Computed values

GGA-PBEsol predicts that CsScGeBr6 (P312) (at 2 GPa) has an orientationally averaged electronic relative permittivity ε<sub>r</sub>,∞ of 4.316 and an orientationally averaged refractive index in the long-wavelength limit of 2.078.
PET-OMat-S (machine-learned potential) predicts that orthorhombic Ba<sub>4</sub>Mg<sub>2</sub>AgAuSn<sub>4</sub> (No. 44) has a formation energy of -0.55 eV/atom.